DFT results

compound, space group, case, theory, remark, lowest stable charge state q_min [e]
hafnium oxide, Pca2₁, substitutional indium on the hafnium site (In_Hf), DFT-HSE06, some electrons of In_Hf(-3) may be the host's own; the host may rearrange around In_Hf(-3); shallow levels aren't counted, -3